Relaxed structures from a DFT study of interstitial O near the interface of monoclinic HfO2(001) on amorphous SiO2

They can include metastable forms and reference structures, such as a clean host or a free molecule. Learned potentials proposed many of the starting structures, and made any amorphous part.

A periodic cell (Hf50O179Si39, charge -1, net moment 1 μB), relaxed in r2SCAN:
268
Lattice="11.4649 0 0 0.1224 11.5557 0 0 0 26.6217" pbc="T T T"
O 3.433 11.281 0.041
O 10.526 1.88 0.114
O 0.604 4.087 0.099
O 8.001 8.963 0.132
O 7.096 6.46 0.161
O 1.177 6.744 0.214
O 2.909 8.601 0.151
O 6.096 4.005 0.291
O 9.678 5.338 0.449
O 2.807 2.26 0.513
O 0.618 9.336 0.514
O 7.451 0.219 0.69
Hf 5.684 11.323 0.682
Hf 10.004 9.065 0.966
Hf 3.373 6.7 1.138
Hf 0.807 2.244 1.24
Hf 7.659 4.636 1.179
Hf 9.113 0.867 1.412
Hf 4.701 3.133 1.388
O 5.28 6.749 1.476
Hf 0.093 5.592 1.592
Hf 6.905 7.87 1.643
Hf 2.435 10.105 1.561
O 3.451 4.74 1.735
O 1.216 0.322 1.78
O 8.311 2.758 1.779
O 5.804 9.593 1.798
O 10.627 7.378 2.003
O 5.497 1.444 2.388
O 10.136 10.725 2.401
O 0.899 3.781 2.577
O 7.833 6.124 2.642
O 3.284 8.381 2.629
O 10.834 1.762 2.746
O 8.616 8.691 2.71
O 3.922 10.982 2.73
O 6.261 4.074 2.802
O 1.74 6.303 2.773
O 8.202 0.635 3.314
O 3.563 2.83 3.307
O 10.384 5.16 3.276
O 1.256 9.751 3.279
Hf 0.228 0.013 3.649
Hf 7.157 2.362 3.64
Hf 2.63 4.588 3.698
Hf 9.491 7.002 3.729
O 6.112 7.69 3.683
Hf 4.907 9.316 3.719
Hf 4.02 1.023 4.038
Hf 1.795 7.952 4.147
Hf 8.687 10.339 4.066
Hf 10.869 3.365 4.162
Hf 6.334 5.722 4.178
O 1.961 0.778 4.414
O 4.315 5.467 4.427
O 6.671 10.187 4.381
O 8.866 3.093 4.501
O 11.253 7.583 4.568
O 5.9 1.35 5.044
O 10.573 10.562 5.049
O 1.327 3.629 5.121
O 8.259 5.952 5.197
O 3.68 8.245 5.175
O 11.164 1.479 5.337
O 4.395 10.715 5.33
O 6.61 3.809 5.373
O 2.054 6.084 5.407
O 8.959 8.419 5.366
O 3.622 2.004 5.943
O 1.388 8.987 5.932
O 8.311 11.286 5.944
O 10.518 4.38 5.988
O 5.967 6.537 6.118
Hf 1.616 1.739 6.276
Hf 8.49 4.082 6.343
Hf 10.864 8.639 6.328
Hf 6.307 10.992 6.268
Hf 3.937 6.369 6.362
Hf 9.927 0.429 6.702
Hf 5.343 2.757 6.699
Hf 3.141 9.663 6.733
Hf 0.791 5.072 6.784
Hf 7.715 7.354 6.784
O 2.15 11.444 7.04
O 8.98 2.244 7.12
O 4.334 4.515 7.098
O 6.697 9.123 7.05
O 11.325 6.867 7.231
O 10.902 10.287 7.649
O 6.239 1.058 7.657
O 1.671 3.361 7.721
O 8.6 5.66 7.811
O 4.024 7.964 7.772
O 0.122 1.302 7.949
O 4.797 10.541 7.923
O 7.028 3.646 7.987
O 2.462 5.936 8.036
O 9.363 8.212 8.019
O 8.863 0.106 8.53
O 2.034 9.311 8.51
O 4.32 2.45 8.555
O 11.181 4.726 8.643
O 6.704 7.065 8.706
Hf 7.933 1.889 8.888
Hf 5.685 8.823 8.92
Hf 1.112 11.121 8.866
Hf 3.338 4.214 8.955
Hf 10.25 6.532 9.058
Hf 4.73 0.609 9.272
Hf 9.407 9.845 9.34
Hf 0.184 2.903 9.364
Hf 7.126 5.222 9.431
Hf 2.518 7.567 9.439
O 2.729 0.266 9.661
O 7.41 9.578 9.687
O 5.111 4.919 9.834
O 9.656 2.461 9.865
O 0.551 7.125 9.913
O 6.616 0.848 10.247
O 11.286 10.133 10.206
O 2.049 3.179 10.303
O 8.985 5.415 10.441
O 4.45 7.745 10.389
O 0.48 1 10.541
O 7.353 3.308 10.53
O 5.155 10.241 10.501
O 2.843 5.609 10.627
O 9.707 7.947 10.706
O 4.342 1.614 11.076
O 2.134 8.861 11.104
O 8.989 10.96 11.134
O 11.277 3.869 11.266
Hf 2.336 1.211 11.518
O 6.726 6.112 11.515
Hf 9.239 3.637 11.59
Hf 4.724 5.933 11.61
Hf 7.079 10.468 11.579
Hf 0.14 8.276 11.689
Hf 6.155 2.202 11.781
Hf 10.77 11.545 11.821
Hf 3.877 9.474 11.89
Hf 1.583 4.592 12.016
Hf 8.437 7.026 12.33
O 7.536 8.751 12.324
O 3.051 11.153 12.359
O 5.022 3.852 12.475
O 1.483 6.904 12.564
O 11.02 9.849 12.714
O 9.656 1.659 12.8
O 2.554 2.888 12.842
O 7.226 0.672 12.875
O 7.623 3.08 13.047
O 4.033 7.727 13.001
O 0.708 0.666 13.142
O 9.388 4.924 13.112
O 10.501 7.076 13.129
O 5.487 10.502 13.078
O 3.309 5.405 13.257
Si 4.016 3.093 13.528
O 4.791 1.588 13.61
Si 8.263 1.711 13.642
Si 2.739 6.896 13.576
O 0.519 4.798 13.651
Si 10.63 5.605 13.915
Si 5.047 0.036 14.231
O 8.073 6.931 14.314
O 1.619 9.827 14.252
Si 0.846 11.291 14.452
O 3.902 3.523 15.038
O 2.326 7.405 15.063
O 3.951 10.996 15.075
O 10.808 11.029 15.064
O 8.209 1.683 15.269
O 6.147 0.243 15.388
O 10.478 5.472 15.523
Si 1.614 8.793 15.514
O 8.955 9.113 15.525
O 1.55 0.422 15.692
Si 8.198 7.668 15.72
O 11.521 8.615 15.886
Si 10.356 9.757 15.977
Si 6.897 1.386 16.229
O 6.73 7.884 16.345
Si 2.915 11.114 16.292
O 6 2.74 16.434
Si 4.607 3.591 16.473
O 2.418 9.602 16.682
O 4.767 5.172 16.757
O 8.958 6.876 16.947
Si 10.232 5.894 17.055
O 3.445 0.318 17.547
O 3.522 2.978 17.491
O 10.256 10.268 17.492
O 4.535 7.733 17.587
O 7.223 0.773 17.69
O 11.508 6.693 17.652
Si 6.057 8.312 17.734
Si 4.13 6.181 17.864
O 6.323 9.893 17.861
O 2.537 6.044 17.979
O 10.039 4.653 18.124
Si 3.093 1.689 18.349
O 1.517 1.687 18.668
Si 7.048 11.071 18.702
Si 1.173 6.403 18.759
O 6.605 7.642 19.12
Si 10.087 10.553 19.058
O 4.813 5.702 19.245
O 10.76 0.351 19.42
O 8.486 10.663 19.352
Si 10.712 4.363 19.603
O 4 1.744 19.664
O 0.661 5.16 19.66
O 1.387 7.702 19.678
Si 0.397 1.456 19.821
O 11.021 2.821 19.936
O 10.785 9.365 19.919
O 5.969 11.389 19.86
Si 6.061 6.392 19.998
O 7.264 5.335 20.164
Si 0.767 8.922 20.517
O 1.85 10.14 20.453
Si 4.851 0.813 20.667
O 9.743 4.869 20.79
O 1.198 1.015 21.181
Si 8.272 5.04 21.402
O 3.708 0.026 21.542
O 5.874 1.76 21.462
O 5.458 6.801 21.452
Si 2.227 11.262 21.581
O 5.205 4.199 22.048
O 7.748 3.656 22.124
O 0.59 8.507 22.074
Si 6.267 3.018 22.382
O 8.23 6.347 22.375
Si 5.083 5.724 22.607
O 1.765 10.638 23.022
O 3.636 5.906 23.244
Si 0.793 9.367 23.432
O 6.137 5.872 23.819
Si 7.535 6.658 23.833
O 6.122 2.4 23.882
O 10.828 9.871 23.958
O 7.271 8.192 24.24
O 10.156 0.765 24.321
O 11.267 3.057 24.445
O 1.906 4.546 24.452
O 8.325 10.479 24.492
O 3.545 1.456 24.565
O 1.393 8.443 24.613
Si 3.369 5.166 24.678
O 11.034 5.64 24.793
Si 9.852 10.826 24.808
Si 4.879 2.382 24.907
O 4.319 3.882 24.939
O 8.508 5.92 24.864
Si 0.483 4.373 25.108
Si 11.117 1.667 25.212
Si 7.352 9.443 25.291
O 1.145 1.09 25.647
Si 9.835 6.249 25.693
O 5.978 10.184 25.67
O 3.576 6.171 25.87
Si 2.781 1.08 25.953
O 10.164 7.784 25.983
Si 1.411 8.232 26.214
O 5.222 1.716 26.361
O 10.026 10.828 26.42

A periodic cell (Hf50O179Si39, charge -1, net moment 1 μB), relaxed in r2SCAN:
268
Lattice="11.4649 0 0 0.1224 11.5557 0 0 0 26.6217" pbc="T T T"
O 7.924 8.753 0.043
O 10.488 1.834 0.12
O 0.512 4.087 0.061
O 2.823 8.625 0.103
O 3.446 11.331 0.052
O 1.107 6.72 0.213
O 9.622 5.445 0.315
O 6.348 4.216 0.354
O 2.797 2.306 0.517
O 0.571 9.316 0.584
O 7.474 0.095 0.706
Hf 5.676 11.385 0.747
O 5.358 7.021 0.823
Hf 3.43 6.762 1.015
Hf 9.975 9.021 0.974
Hf 0.799 2.253 1.228
Hf 8.007 4.46 1.302
Hf 9.145 0.747 1.411
Hf 4.893 3.258 1.396
Hf 2.43 10.117 1.529
Hf 11.515 5.534 1.617
Hf 6.82 7.919 1.64
O 3.68 4.866 1.745
O 1.218 0.317 1.753
O 8.179 2.523 1.768
O 5.889 9.672 1.881
O 10.525 7.301 1.958
O 9.981 4.146 2.326
O 5.53 1.442 2.379
O 10.176 10.656 2.408
O 7.829 6.152 2.493
O 1.039 3.752 2.554
O 3.331 8.387 2.574
O 10.855 1.698 2.745
O 1.781 6.313 2.724
O 8.595 8.706 2.713
O 3.945 10.993 2.713
O 6.361 4.017 2.86
O 8.214 0.549 3.339
O 3.663 2.885 3.278
O 1.339 9.776 3.295
O 5.957 7.574 3.518
Hf 0.25 0.005 3.651
Hf 7.167 2.263 3.688
Hf 2.648 4.612 3.672
O 10.803 5.43 3.695
Hf 4.883 9.342 3.727
Hf 9.49 7.049 3.756
Hf 4.012 1.063 4.015
Hf 10.847 3.356 4.109
Hf 1.818 7.942 4.104
Hf 8.699 10.297 4.104
Hf 6.352 5.673 4.182
O 1.977 0.814 4.385
O 8.856 3.055 4.515
O 4.35 5.424 4.47
O 11.241 7.788 4.476
O 6.682 10.053 4.456
O 5.895 1.3 5.055
O 1.355 3.634 5.108
O 8.265 5.932 5.138
O 10.579 10.565 5.064
O 3.692 8.246 5.156
O 11.175 1.47 5.327
O 4.39 10.722 5.328
O 6.612 3.786 5.413
O 2.062 6.096 5.378
O 8.959 8.399 5.384
O 3.628 2.024 5.926
O 1.415 8.949 5.946
O 10.521 4.264 6.047
O 8.306 11.273 5.964
O 5.986 6.573 6.081
Hf 1.614 1.758 6.26
Hf 10.896 8.654 6.331
Hf 6.302 10.968 6.288
Hf 8.503 4.047 6.36
Hf 3.942 6.365 6.353
Hf 9.933 0.427 6.701
Hf 5.338 2.752 6.716
Hf 0.787 5.047 6.747
Hf 3.144 9.665 6.729
Hf 7.721 7.344 6.797
O 2.146 11.447 7.023
O 8.955 2.213 7.127
O 4.368 4.532 7.127
O 6.722 9.115 7.094
O 11.29 6.837 7.162
O 6.234 1.051 7.672
O 1.681 3.358 7.716
O 10.913 10.289 7.65
O 8.598 5.653 7.791
O 4.032 7.962 7.766
O 0.12 1.307 7.944
O 4.804 10.533 7.928
O 7.039 3.632 8.014
O 2.458 5.936 8.019
O 9.375 8.207 8.031
O 8.869 0.092 8.542
O 2.046 9.319 8.513
O 4.31 2.447 8.559
O 11.202 4.732 8.643
O 6.699 7.045 8.705
Hf 7.932 1.87 8.906
Hf 5.689 8.814 8.933
Hf 1.113 11.126 8.86
Hf 3.333 4.22 8.955
Hf 10.253 6.52 9.045
Hf 4.731 0.607 9.279
Hf 0.186 2.905 9.36
Hf 7.123 5.207 9.438
Hf 2.522 7.566 9.428
Hf 9.407 9.835 9.35
O 2.73 0.267 9.659
O 7.413 9.558 9.714
O 9.658 2.462 9.863
O 5.11 4.904 9.854
O 0.547 7.143 9.88
O 11.288 10.133 10.205
O 6.614 0.839 10.262
O 2.046 3.179 10.303
O 8.987 5.403 10.425
O 4.452 7.737 10.392
O 0.479 0.999 10.539
O 7.354 3.298 10.548
O 5.154 10.236 10.508
O 2.838 5.61 10.623
O 9.707 7.933 10.716
O 4.341 1.615 11.08
O 2.134 8.852 11.101
O 8.989 10.955 11.148
O 11.275 3.869 11.266
Hf 2.335 1.211 11.515
O 6.727 6.11 11.523
Hf 9.239 3.631 11.593
Hf 4.724 5.928 11.615
Hf 7.079 10.462 11.595
Hf 0.138 8.271 11.682
Hf 6.153 2.198 11.796
Hf 10.773 11.54 11.821
Hf 3.871 9.472 11.891
Hf 1.578 4.59 12.017
Hf 8.437 7.024 12.339
O 7.54 8.751 12.349
O 3.044 11.15 12.356
O 5.021 3.849 12.492
O 1.478 6.893 12.555
O 11.032 9.844 12.71
O 9.655 1.658 12.801
O 2.549 2.886 12.84
O 7.226 0.668 12.887
O 4.024 7.727 13.006
O 0.707 0.669 13.143
O 7.623 3.077 13.061
O 9.383 4.931 13.104
O 10.502 7.08 13.143
O 5.479 10.498 13.089
O 3.304 5.402 13.263
Si 4.007 3.087 13.534
O 4.788 1.585 13.613
Si 2.729 6.894 13.576
Si 8.265 1.708 13.65
O 0.512 4.795 13.655
Si 10.624 5.603 13.92
Si 5.04 0.036 14.239
O 8.073 6.927 14.324
O 1.616 9.834 14.258
Si 0.839 11.296 14.454
O 3.871 3.497 15.048
O 2.308 7.408 15.06
O 3.939 11.013 15.086
O 10.796 11.034 15.052
O 8.209 1.678 15.278
O 6.143 0.242 15.394
O 10.459 5.455 15.526
Si 1.607 8.799 15.518
O 8.948 9.118 15.529
O 1.533 0.424 15.704
Si 8.195 7.672 15.726
O 11.514 8.63 15.898
Si 10.347 9.769 15.976
Si 6.891 1.389 16.232
Si 2.902 11.122 16.303
O 5.997 2.747 16.424
O 6.728 7.886 16.352
Si 4.599 3.59 16.471
O 4.752 5.177 16.726
O 2.415 9.605 16.687
O 8.958 6.883 16.954
Si 10.225 5.89 17.057
O 3.534 2.986 17.515
O 10.243 10.299 17.485
O 3.425 0.327 17.563
O 11.512 6.682 17.635
O 4.527 7.734 17.581
O 7.204 0.784 17.7
Si 6.046 8.319 17.734
Si 4.126 6.178 17.846
O 6.311 9.901 17.86
O 2.536 6.037 17.982
O 10.025 4.664 18.142
Si 3.089 1.699 18.368
O 1.511 1.714 18.686
Si 7.033 11.077 18.707
Si 1.17 6.406 18.752
O 6.586 7.656 19.128
Si 10.077 10.572 19.054
O 4.827 5.683 19.213
O 10.749 0.37 19.422
O 8.476 10.673 19.352
Si 10.701 4.381 19.621
O 3.996 1.743 19.686
O 0.65 5.178 19.671
O 1.381 7.717 19.655
Si 0.386 1.473 19.832
O 10.776 9.377 19.904
O 5.954 11.382 19.868
O 11.008 2.838 19.957
Si 6.045 6.395 19.989
O 7.263 5.36 20.176
O 1.836 10.15 20.448
Si 0.757 8.929 20.502
Si 4.839 0.802 20.686
O 9.736 4.896 20.812
O 1.184 1.023 21.19
Si 8.259 5.054 21.417
O 5.406 6.788 21.433
O 5.872 1.728 21.497
O 3.688 0.021 21.557
Si 2.205 11.264 21.587
O 5.189 4.176 22.004
O 7.738 3.661 22.119
O 0.578 8.499 22.055
Si 6.259 3.016 22.377
O 8.2 6.349 22.412
Si 5.018 5.692 22.568
O 1.724 10.637 23.02
O 3.548 5.813 23.166
Si 0.745 9.364 23.417
O 6.056 5.87 23.792
Si 7.409 6.734 23.798
O 6.113 2.463 23.898
O 10.757 9.861 23.891
O 7.038 8.267 24.131
O 10.114 0.727 24.338
O 11.143 3.042 24.44
O 1.81 4.467 24.406
O 8.269 10.44 24.51
O 3.586 1.478 24.611
Si 3.26 5.128 24.622
O 1.313 8.458 24.618
O 10.914 5.626 24.677
Si 9.802 10.784 24.798
Si 4.888 2.435 24.941
O 4.29 3.926 25.005
O 8.329 6.193 24.983
Si 0.373 4.369 25.07
Si 11.071 1.649 25.214
Si 7.243 9.428 25.273
O 1.132 1.127 25.624
Si 9.8 6.359 25.6
O 5.926 10.213 25.733
O 3.386 6.199 25.757
O 10.258 7.861 25.903
Si 2.766 1.127 25.975
Si 1.303 8.211 26.22
O 5.314 1.844 26.403
O 9.986 10.764 26.412

A periodic cell (Hf50O179Si39, charge -1, net moment 1 μB), relaxed in r2SCAN:
268
Lattice="11.4649 0 0 0.1224 11.5557 0 0 0 26.6217" pbc="T T T"
O 7.9 9.12 0.016
O 10.511 1.851 0.125
O 0.602 4.066 0.088
O 2.703 8.617 0.074
O 3.45 11.328 0.073
O 6.235 4.235 0.335
O 1.196 6.685 0.26
O 2.818 2.303 0.533
O 9.709 5.232 0.492
O 8.56 7.197 0.495
O 7.446 0.289 0.63
O 0.526 9.349 0.624
O 5.397 7.086 0.735
Hf 5.675 11.407 0.718
Hf 3.472 6.82 0.908
Hf 9.93 8.985 0.989
Hf 0.811 2.234 1.231
Hf 7.843 4.508 1.292
Hf 9.139 0.776 1.392
Hf 4.781 3.241 1.395
Hf 2.386 10.072 1.501
Hf 0.149 5.557 1.615
Hf 6.885 7.911 1.595
O 1.197 0.309 1.768
O 8.336 2.684 1.837
O 3.622 4.917 1.75
O 5.922 9.708 1.846
O 10.679 7.347 2.053
O 5.496 1.451 2.364
O 10.125 10.671 2.396
O 3.299 8.367 2.547
O 0.93 3.761 2.576
O 7.759 6.093 2.606
O 3.912 10.969 2.722
O 10.829 1.74 2.751
O 6.292 3.998 2.849
O 1.697 6.266 2.849
O 8.61 8.664 2.769
O 3.575 2.855 3.232
O 8.157 0.551 3.288
O 10.326 5.095 3.254
O 1.282 9.744 3.294
O 5.917 7.56 3.453
Hf 0.357 11.548 3.643
Hf 7.165 2.286 3.689
Hf 2.654 4.616 3.694
Hf 9.512 6.969 3.728
Hf 4.879 9.33 3.683
Hf 3.998 1.039 3.999
Hf 1.794 7.937 4.122
Hf 8.684 10.297 4.093
Hf 10.88 3.339 4.165
Hf 6.342 5.687 4.192
O 1.958 0.793 4.395
O 8.873 3.03 4.529
O 4.341 5.388 4.492
O 6.673 10.027 4.455
O 11.253 7.543 4.594
O 5.882 1.305 5.035
O 10.568 10.546 5.049
O 1.333 3.632 5.115
O 3.674 8.239 5.141
O 8.251 5.925 5.18
O 11.173 1.461 5.346
O 4.387 10.714 5.32
O 6.623 3.775 5.407
O 2.082 6.076 5.435
O 8.973 8.384 5.396
O 3.619 2.037 5.903
O 1.389 8.967 5.929
O 8.296 11.299 5.937
O 10.523 4.372 5.983
O 5.975 6.608 6.064
Hf 1.619 1.736 6.275
Hf 10.876 8.614 6.344
Hf 6.292 10.957 6.278
Hf 8.501 4.056 6.359
Hf 3.947 6.358 6.373
Hf 9.924 0.411 6.704
Hf 5.335 2.742 6.71
Hf 3.137 9.65 6.717
Hf 0.799 5.059 6.786
Hf 7.728 7.341 6.799
O 2.159 11.44 7.033
O 8.998 2.232 7.145
O 4.387 4.53 7.145
O 6.735 9.122 7.103
O 11.339 6.852 7.252
O 10.903 10.276 7.65
O 6.234 1.047 7.66
O 1.677 3.351 7.718
O 8.602 5.648 7.809
O 4.027 7.96 7.764
O 4.799 10.524 7.923
O 0.126 1.289 7.952
O 7.04 3.625 8.009
O 9.375 8.191 8.044
O 2.47 5.919 8.054
O 8.852 0.081 8.529
O 4.298 2.427 8.544
O 2.032 9.297 8.505
O 11.179 4.705 8.642
O 6.684 7.032 8.7
Hf 7.936 1.87 8.903
Hf 5.689 8.809 8.932
Hf 1.114 11.109 8.866
Hf 3.344 4.207 8.973
Hf 10.257 6.513 9.074
Hf 4.731 0.595 9.276
Hf 0.185 2.888 9.368
Hf 7.124 5.203 9.444
Hf 2.518 7.559 9.445
Hf 9.405 9.83 9.352
O 2.733 0.247 9.665
O 7.414 9.539 9.722
O 9.66 2.435 9.882
O 5.115 4.886 9.868
O 0.555 7.105 9.929
O 11.285 10.123 10.207
O 6.614 0.834 10.257
O 2.045 3.169 10.305
O 8.984 5.394 10.44
O 4.447 7.731 10.394
O 0.484 0.986 10.542
O 7.357 3.291 10.546
O 5.157 10.229 10.509
O 2.848 5.595 10.646
O 9.712 7.926 10.726
O 4.342 1.617 11.072
O 2.134 8.852 11.108
O 8.989 10.954 11.141
O 11.277 3.86 11.272
Hf 2.338 1.203 11.518
O 6.728 6.11 11.525
Hf 9.24 3.622 11.601
Hf 4.725 5.919 11.631
Hf 7.082 10.453 11.598
Hf 0.141 8.263 11.703
Hf 6.154 2.191 11.794
Hf 10.772 11.537 11.825
Hf 3.876 9.465 11.896
Hf 1.579 4.585 12.029
Hf 8.439 7.017 12.347
O 7.551 8.749 12.358
O 3.057 11.146 12.362
O 5.025 3.845 12.5
O 1.485 6.894 12.578
O 11.028 9.844 12.716
O 9.659 1.65 12.81
O 2.554 2.881 12.841
O 7.228 0.663 12.886
O 4.031 7.72 13.011
O 0.718 0.668 13.137
O 7.625 3.07 13.059
O 9.386 4.922 13.112
O 5.487 10.491 13.091
O 10.504 7.072 13.153
O 3.308 5.398 13.282
Si 4.01 3.079 13.54
O 4.792 1.577 13.608
Si 2.737 6.892 13.595
Si 8.266 1.702 13.654
O 0.514 4.79 13.664
Si 10.624 5.595 13.93
Si 5.049 0.03 14.241
O 8.079 6.92 14.329
O 1.623 9.836 14.262
Si 0.854 11.302 14.454
O 3.865 3.478 15.055
O 2.32 7.416 15.076
O 3.951 11.002 15.088
O 10.81 11.049 15.052
O 8.211 1.677 15.281
O 6.147 0.246 15.397
O 10.455 5.448 15.535
Si 1.615 8.808 15.529
O 8.963 9.127 15.497
O 1.552 0.435 15.696
Si 8.212 7.685 15.72
O 11.522 8.646 15.91
Si 10.351 9.783 15.971
Si 6.892 1.394 16.237
O 6.745 7.913 16.342
Si 2.916 11.131 16.305
O 6.001 2.755 16.421
Si 4.603 3.596 16.472
O 4.755 5.187 16.708
O 2.421 9.619 16.696
O 8.984 6.913 16.953
Si 10.238 5.904 17.063
O 3.546 3.004 17.53
O 10.215 10.317 17.474
O 3.442 0.346 17.556
O 0.08 6.677 17.621
O 4.551 7.74 17.584
O 7.2 0.796 17.708
Si 6.068 8.331 17.731
Si 4.154 6.183 17.847
O 6.313 9.915 17.871
O 2.566 6.045 18.003
O 10.027 4.691 18.159
Si 3.095 1.711 18.371
O 1.515 1.718 18.676
Si 7.032 11.091 18.719
Si 1.191 6.413 18.755
Si 10.073 10.586 19.047
O 6.634 7.657 19.106
O 4.881 5.679 19.195
O 10.752 0.381 19.411
O 8.476 10.692 19.363
Si 10.716 4.396 19.631
O 3.99 1.75 19.695
O 0.669 5.186 19.671
O 1.386 7.73 19.651
Si 0.389 1.483 19.825
O 11.015 2.849 19.947
O 10.779 9.387 19.881
O 5.954 11.398 19.882
Si 6.095 6.4 19.975
O 7.307 5.363 20.175
O 1.837 10.162 20.447
Si 0.755 8.942 20.494
Si 4.837 0.817 20.699
O 9.77 4.908 20.836
O 1.185 1.035 21.184
Si 8.289 5.065 21.432
O 5.452 6.82 21.408
O 5.867 1.754 21.502
O 3.685 0.033 21.569
Si 2.199 11.274 21.59
O 5.243 4.221 22.006
O 0.555 8.516 22.043
O 7.769 3.665 22.128
Si 6.282 3.037 22.38
O 8.212 6.366 22.412
Si 5.058 5.741 22.556
O 1.699 10.649 23.017
O 3.563 5.846 23.094
Si 0.726 9.368 23.414
O 6.063 5.952 23.802
Si 7.468 6.738 23.83
O 6.117 2.482 23.901
O 10.735 9.859 23.903
O 7.158 8.293 24.172
O 10.175 0.756 24.324
O 1.754 4.608 24.368
O 8.266 10.582 24.411
O 11.187 3.072 24.457
Si 3.243 5.17 24.545
O 3.578 1.461 24.598
O 1.306 8.461 24.602
Si 9.806 10.833 24.786
Si 4.864 2.451 24.91
O 4.225 3.923 24.907
O 10.841 5.638 24.887
O 8.393 6.099 24.957
Si 0.362 4.417 25.113
Si 11.106 1.68 25.218
Si 7.232 9.585 25.174
O 5.893 10.342 25.614
O 1.153 1.141 25.66
O 3.458 6.224 25.682
Si 9.712 6.386 25.86
Si 2.789 1.121 25.98
O 10.568 7.829 25.967
Si 1.097 8.183 26.203
O 5.262 1.884 26.389
O 9.966 10.786 26.403
